Crystal; Space group; System; Theory; Result
Na2ScSbS4; P2/m; -; MACE-MPA-0+D3(BJ) (machine-learned potential); ΔE_f -1.34 eV atom⁻¹
Ni-Cu-Zn compound Ni4Cu3Zn; I4/mmm; (100) surface plane, 4.0 Å slab; DFT-r2SCAN; specific surface energy 1.86 J/m²